Computed values

r2SCAN gives an As-on-Ga substitution in gallium(III) nitride (GaN) (lowest-energy structure taken separately for each charge) (remark: not checked against measurements) a relaxation volume at charge +2, Fermi level at the top of the valence band of 1.0 Å^3, a relaxation volume in charge state +2 with the Fermi level at the conduction band minimum of 12.4 Å^3, a dE_f/dε_∥ ((001) biaxial strain, tension positive, charge state +2, E_F = E_VBM) of -78 meV/% and a strain coefficient of the formation energy for uniaxial stress along [100], tension positive, charge state q = +2, E_F = VBM of -26 meV/%.

HSE06-D3//r²SCAN+rVV10 predicts that ZrCp(NMe2)3 adsorbed on α-cristobalite SiO2(101) with 4.9 single silanols per nm² (not dissociated, surface concentration 0.61E14 cm-2) (remark: the same calculation in r2SCAN+rVV10 missed its lab check; at best metastable, as a reacted form is lower in r2SCAN+rVV10) has an adsorbate binding energy E_b (more negative = stronger binding) of -1.17 eV.

ωB97M-V/C-PCM//B3LYP-D4 gives the aqueous reaction of H3PO4 with BF2-OSi(OH)3 (a model cluster for borosilicate glass) that breaks the B–O bond (with 3 extra explicit water molecules and 1 M etchant, via an associative route other than the lowest route identified) (remark: this method missed its lab check; rough, as a constrained structure stands in for a saddle) an effective activation Gibbs energy at 25 °C (maximum rise above the lowest preceding minimum, reactants included) of 78.1 kJ/mol.

rev-vdW-DF2 predicts that the reaction CHCHCHC* → CHCHC* + CH* on Rh(111) has a TS bond distance of the cleaving C–C bond of 1.94 Å, a transition-state imaginary-mode wavenumber with immobile slab atoms, sign dropped of 461 cm^-1, a transition-state net Bader charge of the adsorbate of -0.61 e and an E_ZPE(TS) − E_ZPE(IS) of -0.06 eV.

rev-vdW-DF2 predicts that substitutional Mg at the Al site 2.1 Å below the Al/Ni-terminated NiAl(110) surface has a Mg height above the topmost atoms of the clean surface of -2.10 Å, an off-site relaxation distance of magnesium of 0.02 Å, a r(Mg–nearest Ni) of 2.49 Å, a r(Mg–nearest Al) of 2.87 Å, a Bader charge on Mg of 1.50 e and a maximal displacement magnitude among host atoms of 0.11 Å.

optB88-vdW on rev-vdW-DF2 geometries predicts that an ordered monolayer of the thiol C11H24S (R-SH → RS* + H*, R = undecyl, H* on a surface anion) on bare anatase TiO2(101) (5.17 molecules per nm², 2 per cell) (remark: not checked against measurements; protons moved, so the layer isn't quite the equation's product) has a per-molecule reaction energy ΔE_r (from the uncoated surface and gaseous reactant, ΔE_r < 0 favorable) of -2.05 eV.

rev-vdW-DF2 predicts that the band of the bend of OH bonded to Ge (the lower in wavenumber of 2 such; one mode per cell) at the reacting site after the step O-H* + SiMe3(NMe2) → O-SiMe3* + HNMe2 on Ge(100)-(2×1), with one OH and one H on each dimer, and every OH on the same side of the row (1.3 nm² cell) (remark: the product may have lower forms) has an ω_harm of 877 cm^-1.

PBE0-D3(BJ) on r²SCAN+rVV10 geometries predicts that the reaction B-O + HF → B-F + H-O of one molecule with one B-O bond in BSG (Si30B8O72, B:Si = 4:15) (attack on B with 3 O ligands, at one bond of length 1.37 Å selected for a low TS, leaving O attached to 1 B and 1 Si at 125° relative to the bond) (remark: the glass is a bond-switching model; the attacked bond doesn't fully break) has a theoretical gamma-point energy gap of the simulation cell at the TS geometry of 8.25 eV and a theoretical Γ-point electronic gap of the cell in the reaction's final state of 8.15 eV.

harmonic transition-state theory on optB88-vdW//rev-vdW-DF2 predicts that CH3OH* → CH2OH* + H* on Mo(321) (remark: the same calculation in rev-vdW-DF2 missed its lab check on barriers) has a log10(k_f/s⁻¹) at 200 °C of 5.8, a log10(k_f/s⁻¹) at 300 °C of 6.9, a log10(k_f/s⁻¹) at 400 °C of 7.7, a log10 of the reverse rate constant in s⁻¹ at 300 °C, per site at unit coverages of 1.0 and a log10 of the reactive sticking coefficient at 300 °C of -0.7.

r²SCAN molecular dynamics predicts that the recoil ejection of H from the surface of β-Si3N4(0001) with 6.0 OH and 6.0 NH per nm² (kick along the outward normal to the H atom, which has 1 H-O bond to the surface and lies 0.07 Å below the highest atom, 1.50 nm² cell at 0 K, one trajectory after a recoil of 7.51 eV) has an increase in potential energy at t = 1.43 fs of 0.48 eV, an increase in potential energy at t = 2.99 fs of 2.26 eV, an increase in potential energy at t = 4.86 fs of 4.07 eV, an increase in potential energy at t = 8.01 fs of 4.92 eV and an increase in potential energy at t = 12.76 fs of 5.15 eV.

vdW-DF2 gives Zr(OiPr)4 adsorbed on bare Cu(111) (not dissociated, surface concentration 0.67E14 cm-2) (remark: the same calculation in r2SCAN+rVV10 missed its lab check; counts from the monomer, though the vapour can be largely dimers) an adsorbate binding energy E_b (more negative = stronger binding) of -1.05 eV.

HSE06 on r²SCAN geometries predicts that a Zn atom (bonded to 4 O; 3.29 Å from the defect) at an O vacancy holding one H (charge -1; as H on metal; the missing O was bonded to 1 In, 1 Ga and 2 Zn; nearest metals Zn at 1.6 Å, In at 1.6 Å, Zn at 2.1 Å, Zn at 2.4 Å and Ga at 2.9 Å) in a-InGaZnO (In:Ga:Zn = 1:1:4) (remark: such values missed their lab check; a learned potential made the glass; it may ionize in a larger cell; metals trap two of the electrons, and in HSE06 such forms are almost never as stable as charge +1) has a ⁶⁷Zn NMR quadrupolar coupling parameter C_Q of 13.4 MHz.